Computed values

crystal, symmetry, case, functional, remark, isotropic component of the ¹⁷⁷Hf hyperfine tensor [MHz], ¹⁷⁷Hf anisotropic hyperfine parameter b (A∥ = a + 2b) [MHz]
monoclinic HfO2, P21/c, "Tc on Hf's site, charge -1, spin 1, about C1 symmetry, nucleus: Hf with 7 O at 2.04 to 2.24 Å, 3.33 Å from the atom with the most spin", HSE06, hardly checked against measurements for such a metal; the isotropic part lacks core polarization, 5.71, 0.32